A Ga atom (bonded to 4 O; 3.69 Å from the defect) at interstitial H (charge -1; as H on metal; nearest metals Ga at 1.6 Å, Ga at 2.1 Å, Ga at 2.8 Å, Ga at 2.8 Å and Ga at 3.5 Å) in amorphous Ga2O3 was studied in r2SCAN (remark: not checked against measurements; a learned potential made the glass; usually not the lowest form at this charge; without the cell's charged background, about 0.2 eV higher per unit of positive charge; with the core hole its sign may differ), where its initial-state contribution to the Ga 1s binding energy shift from the average over Ga atoms in the defect-free film equals -0.10 eV and its change in the atom's initial-state Ga 1s binding energy on introducing the defect equals 0.21 eV.
WSi$_2$ (tungsten silicide) (I4/mmm) (C11b-type, sheared along [100] on the (013) plane, remaining stresses relaxed to zero) was studied in r2SCAN, where its frequency of the softest non-translational phonon mode in a small supercell under 17.5% shear strain (negative values denote imaginary modes) equals 1.48 THz.
Within r²SCAN+rVV10, the reaction Ru(dmbd)(CO)3 → C9H9O3Ru* + H* (by C-H scission; Ru(dmbd)(CO)3 = tricarbonyl(2,3-dimethylbutadiene)ruthenium) on amorphous MoO$_3$ with 4.1 OH/nm² (model of the native oxide on Mo) (A = 1.46 nm² per cell) (remark: not checked against measurements; one patch of a glass that a learned potential made) is found to have a reaction energy from the separated reactants to the adsorbed products of -0.72 eV.
Within rev-vdW-DF2, the decomposition of adsorbed CHNH to adsorbed CNH and adsorbed H on the nitrogen-terminated (10$\bar{1}$1) face of ε-TaN (remark: not checked against measurements) is found to have a ΔE of reaction with adsorbates at infinite separation of 0.21 eV.
Within r²SCAN+rVV10, one Ar atom in amorphous phase of SiO$_2$ (most stable site in a single supercell, center 3.12 Å from the nearest unperturbed host atom, shortest guest–host distance d(Ar–O) = 3.15 Å, static) (remark: a learned potential made the glass) is found to have an ω$_{harm}$ of the guest (highest mode, fixed host) of 90 cm-1 and a 2nd highest harmonic vibrational wavenumber of the guest in the rigid glass of 70 cm-1.
Within rev-vdW-DF2, the Cl-transfer step from adsorbed SiCl$_4$ to the Ir(111) surface, SiCl$_4$* → SiCl$_3$* + Cl* (remark: not checked against measurements) is found to have a ΔE of reaction with adsorbates at infinite separation of -1.52 eV.
a freestanding Hf$_{0.5}$Zr$_{0.5}$O$_2$ membrane with (010) faces and 3 cation layers, derived from the monoclinic P21/c polymorph (alternating Hf/Zr atomic layers, clean surfaces) was studied in one-shot HSE06 on r²SCAN+rVV10 orbitals and geometries (remark: not checked against measurements; it may have no barrier to the lower form; only metastable), where its specific surface energy (mean of both faces) equals 2.00 J m-2 and its excess energy over the monoclinic bulk crystal (space group P21/c) equals 1103.5 meV per cation.
Within ωB97M-V/SMD//B3LYP-D4 with no outer waters, [Hf(C$_4$H$_3$O$_6$)(OH)$_3$(H$_2$O)]2- (solvent: water) (distorted octahedral, singlet, ligand bound by 1 alcohol O and 1 carboxyl O, protonated at alcohol O; ligand, in any protonation state: L-tartrate) is found to have a HOMO eigenvalue of -9.296 eV, an E(LUMO) (may correspond to a diffuse state) of 0.825 eV, a ΔE$_{solv}$ (continuum model) of -799.8 kJ mol⁻¹ and a total dipole moment (COM origin) of 16.05 D.
Cu adatom on freestanding 1H-MoS$_2$ (monolayer) with a triple S-column vacancy around one ring (where the adatom comes to rest) was studied in r²SCAN+rVV10, where its Bader partial charge of copper equals -0.01 e, its m$_{Hirshfeld}$(Cu) equals 0.05 μB, its M$_{tot}$ equals 1 μB and its distance of closest approach between Cu and Mo atoms equals 2.53 Å.
The etch step *NbBr3 + *Br → NbBr4(g) (the Nb is an adatom, and takes Br from the terrace) on Nb(110) with 0.8 Br per nm² on its terrace (1.23 nm² cell) was studied in RPBE//r²SCAN+rVV10 (remark: not checked against measurements; the open-shell product is less sure), where its ΔE$_{rxn}$ (to separated products) equals 4.10 eV, its ΔE$_{des}$ of the gaseous product equals 3.80 eV and its ΔE$_{des}$ of the volatile product from its most stable adsorbed configuration located equals 3.83 eV.
Br-substituted a-InGaZnO$_4$ (initially bare, 6.0 O nm⁻² replaced, 2 Br for each) (surface area of 1.16 nm² per cell) was studied in HSE06//r²SCAN+rVV10 (remark: a rebuilt layer, which a real surface needn't reach; one patch of a glass that a learned potential made), where its ΔE$_{vac}$ vs. the unmodified surface (referenced to the potential deep in the slab) equals 0.66 eV.
Within HSE06 on r²SCAN+rVV10 geometries, AlN, layered hexagonal, buckling suppressed by constraint, Lu dopant on 8.33% of cation sites (epitaxially strained to the (0001) plane of the wurtzite phase at -1% biaxial strain, single Al$_{44}$Lu$_4$N$_{48}$ SQS) (remark: not checked against measurements) is found to have an energy relative to the wz film of 481.3 meV per formula unit.
Within r²SCAN+rVV10, a surface N atom (bonded to 2 H and Si, and to Ti of the adsorbate; donating 2 H bonds to N; level with the adsorbate-free surface's top heavy atom) beside intact adsorbed TiBr4 on β-Si$_3$N$_4$(0001) slab terminated by 6.0 NH$_2$ and 6.0 NH per square nanometer of surface (surface concentration Γ = 0.67 nm⁻²) is found to have a N-H bond length (min) of 1.03 Å, a longest N-H bond distance of 1.05 Å, a length of the N–Si bond of 1.81 Å, a d(N–Ti_ads) of 2.10 Å and a d$_{min}$(H···N) as H-bond donor of 1.85 Å.
Within PBE0-D3(BJ)/SMD//B3LYP-D4 with no outer waters and a literature proton hydration energy, the acid dissociation [P(OH)$_4$]⁺ ⇌ [PO(OH)$_3$] + H⁺ in water (remark: the same calculation in ωB97M-V/SMD missed its lab check; the method's mean absolute error on like measurements is 4.1 log units) is found to have a −log₁₀ K$_a$ (T = 25 °C) of -9.8.
Within LDA, a rutile TiO$_2$ supercell (8 formula units) with 1 C substituting for Ti (stress-free, space group Cm, the ideal rutile cell's axes a ≤ b) (remark: the same calculation in r2SCAN+rVV10 missed its lab check; the cell is polar, so this may be a frozen ferroelectric's response; undoped rutile TiO2 comes out much too soft) is found to have a wavenumber of the soft transverse optical phonon polarised along a of 84 cm-1, a polar soft-mode frequency ω$_{SM}$ along b of 84 cm-1, a frequency of the soft mode polarized along c of 99 cm-1, a ratio of the soft-mode dielectric strength to the ionic permittivity along a of 0.45, a soft-mode dielectric strength normalised to the sum over all polar phonons (E ∥ b) of 0.16 and a soft-mode dielectric strength normalised to the sum over all polar phonons (E ∥ c) of 0.36.
Within HSE06 on r²SCAN+rVV10 geometries, wurtzite Al$_{0.67}$Sc$_{0.33}$N doped with Ge (6.25% of cation sites), charge-compensated by cation vacancies (2.08% of cation sites) (zero stress, one Al$_{28}$Sc$_{16}$Ge$_3$N$_{48}$ SQS supercell, best unconstrained minimum-energy path found for switching 48 f.u.) (remark: not checked against measurements) is found to have a barrier height for polarization switching of 62.3 meV per formula unit.
Within PBEsol, rutile-structured TiO$_2$ with Ti-site co-substitution of 1 Al and 1 Ta per 8-f.u. supercell (most stable candidate in the search, 0% biaxially strained (110) layer with Cm symmetry, rutile prototype axes with b ≥ a) (remark: not checked against measurements; for one orientation of the dopants) is found to have a length of lattice vector a of 4.592 Å, a b-axis lattice constant of 4.592 Å, a cell length c of 2.949 Å, a volume per f.u. of 31.10 Å³ and a largest cell-angle deviation Δθ$_{max}$ from 90° of 0.2 deg.
Within ωB97M-V//ωB97X-D3(BJ), the gas-phase abstraction Cu(iPr-amd) + Cl → Cu(CH3CH(CH3)NC(CH3)NC(CH3)CH3) + HCl (iPr-amd: N,N'-diisopropylacetamidinate) is found to have an Eckart tunneling coefficient of the highest-lying transition state at 100 °C of 1, an Eckart tunneling coefficient of the highest-lying transition state at 200 °C of 1, an Eckart tunneling coefficient of the highest-lying transition state at 300 °C of 1 and an Eckart tunneling coefficient of the highest-lying transition state at 400 °C of 1.
An O atom (bonded to 3 In; to 4 In without the defect; 3.44 Å from the defect) at interstitial H (charge -1; as a hydroxyl; nearest metals Zn at 2.5 Å, Ga at 2.6 Å, Zn at 2.6 Å, Zn at 2.6 Å and In at 2.7 Å) in amorphous In-Ga-Zn oxide (In:Ga:Zn = 3:1:2) was studied in r2SCAN (remark: such values missed their lab check; a learned potential made the glass; it may ionize in a larger cell; metals trap two of the electrons, and in HSE06 such forms are almost never as stable as charge +1; includes a lasting rearrangement of the glass; the sign means little, as η is near 1), where its electric quadrupole coupling constant C_Q of the O-17 nucleus equals 3.33 MHz and its EFG asymmetry parameter η equals 0.97.
monoclinic (P21/c) Hf0.5Zr0.5O2 with Si on 9.38% of the cation sites (stress-free, one quasi-random Zr15Hf14Si3O64 cell) was studied in r2SCAN (remark: the monoclinic phase is strongly distorted), where its ⟨ε^S⟩, static relative permittivity equals 19.4, its smallest principal component of the clamped static dielectric tensor equals 16.5, its middle eigenvalue of the static dielectric tensor at fixed strain equals 19.5 and its largest principal low-frequency dielectric constant, clamped (fixed strain) equals 22.2.
Within r²SCAN-D4//ωB97X-D3(BJ), the gas-phase dissociation GaH2(NMe3) → GaH(NMe3) + H (remark: not checked against measurements) is found to have a dissociation energy at 0 K of 2.16 eV.
Within r²SCAN on HSE06 geometries, Se on Si's site next to a vacancy of Si in diamond cubic Si (Fd-3m) (charge +1, spin 1/2, about Cs symmetry, nucleus: Si with 4 Si at 2.34 to 2.38 Å, 5.92 Å from the atom with the most spin, mean of 2 alike) is found to have a Voronoi spin population of the atom of 0.025 electrons.
Within LAK on r²SCAN geometries, an O atom (bonded to 2 In and 2 Zn; 3.21 Å from the defect) at an O vacancy holding one H (charge +1; as H on metal; the missing O was bonded to 2 In and 2 Zn; nearest metals Zn at 2.0 Å, In at 2.3 Å, Zn at 2.4 Å, In at 2.5 Å and Zn at 2.9 Å) in amorphous 5:1:6 indium-gallium-zinc oxide (remark: such values missed their lab check; a learned potential made the glass) is found to have an electric quadrupole coupling constant C_Q of the O-17 nucleus of 2.77 MHz.
The reaction Zn* + F* + Sn(acac)2(g) → Zn(acac)* + SnF(acac)(g) at a top Zn atom (originally bonded to 4 F and 1 O) on fluorinated wurtzite ZnO(10$\bar{1}$0) with 11.9 F/nm² (surface area of 1.34 nm² per cell) was studied in rev-vdW-DF2//r²SCAN+rVV10 (remark: not checked against measurements; the surface is metastable, as it has a lower form), where its energy change on ligand uptake equals -0.75 eV.
Within r²SCAN ΔSCF on r²SCAN+rVV10 geometries, an N atom (bonded to 2 C) of intact adsorbed 1,2,4-triazole on bare (111)-oriented copper surface (surface concentration Γ = 1.14 nm⁻²) (remark: its lab check passed, but had no case like this; a charge-transfer final state, so the main line may lie higher) is found to have a N 1s binding energy (referenced to the Fermi level, calibrated to one measured line) of 399.32 eV.
Within harmonic transition-state theory on r²SCAN+rVV10//rev-vdW-DF2, Cu(CH$_3$CH(CH$_2$)CH$_3$)* → Cu* + CH$_3$CH(CH$_2$)CH$_3$* on θ-CuAl$_2$(001) (Al termination) (remark: the same calculation in rev-vdW-DF2 missed its lab check on barriers; the surface itself rearranges) is found to have a log10(k$_{rev}$/s⁻¹) at 300 °C, per site at unit coverages of 6.4.
Within HSE06 (partly with r²SCAN force constants) + T-matrix and Boltzmann transport, Ta on the B site in c-boron nitride (charge state +2, free-carrier scattering neglected, defect concentration 1 × 10²⁰ cm⁻³) (remark: the same calculation in r2SCAN missed its lab check on dopants that give free carriers; the defect's scattering is probably a little low; from a small supercell, whose images affect the defect strongly) is found to have a κ$_L$ (300 K, defect IFC perturbation only) of 330 W/(m·K).
Within HSE06 on r²SCAN geometries, an O atom (bonded to 2 In and 1 Zn; to 1 In and 2 Zn without the defect; 2.71 Å from the defect) at an O vacancy holding two H (charge 0; as two H on metals; the missing O was bonded to 3 In and 1 Zn; nearest metals In at 2.0 Å, In at 2.5 Å, Zn at 2.5 Å, In at 2.7 Å and In at 2.8 Å) in amorphous In-Ga-Zn oxide (In:Ga:Zn = 5:1:3) (remark: such values missed their lab check; a learned potential made the glass; includes a lasting rearrangement of the glass) is found to have an electric quadrupole coupling constant C_Q of the O-17 nucleus of 4.75 MHz.
the gas-phase dissociative ionization e⁻ + SnCl2(py) → SnCl2 + pyridine⁺ + 2 e⁻ (py: pyridine) was studied in ωB97M-V//ωB97X-D3(BJ) (remark: not checked against measurements), where its thermochemical threshold E$_{th}$(0 K) equals 10.13 eV.
CCCC* dissociation to 2 C2* on the Al/Sc termination of Al$_3$Sc(111) was studied in harmonic transition-state theory on RPBE//rev-vdW-DF2, where its log10 of the forward rate coefficient in s⁻¹ at 200 °C equals 1.6, its log10 of the forward rate coefficient in s⁻¹ at 300 °C equals 3.6 and its log10 of the forward rate coefficient in s⁻¹ at 400 °C equals 5.0.
a rutile TiO$_2$/SiO$_2$ (101) superlattice (cation planes per layer: 1/3, stress: 0, space group: P21, axes: ideal rutile) was studied in PBEsol (remark: the same calculation in PBEsol on the r2SCAN+rVV10 structure missed its lab check), where its aa component of the electronic dielectric tensor equals 4.57, its high-frequency relative permittivity ε$_∞$ in the b direction equals 4.57 and its optical-frequency dielectric constant for E ∥ c equals 4.78.
Within r²SCAN+rVV10//rev-vdW-DF2, the reaction SiH2Cl2* → SiHCl2* + H* on Co/Si-terminated CoSi(100) precovered with 20.5 Co per nm² (1.17 nm² cell) (remark: the same calculation in rev-vdW-DF2 missed its lab check on clean surfaces' barriers; the energy of spin polarization is rev-vdW-DF2's; the saddle is mainly another motion than the bond's breaking; the slab's lower magnetic state isn't used; further bonds break past the saddle) is found to have an apparent activation barrier, referenced to the gas-phase reactant of -0.81 eV.